Computed values

HSE06+D3 run on LaHBr₂ in R3m, using the LaHCl₂ cell parameters finished: calculated direct gap E_g,dir = 4.742 eV